We ran LDA on titanium monoboride (space group Pnma) and found that its computed band gap is 0.00 eV. As measured, TiB (Pnma) has a band gap of 0 eV (a metal, no gap).

When Cs2K2OIBr (space group I4mm) (on the lattice of Cs2Rb2OIBr) is calculated with DSH, the computed band gap is 4.59 eV.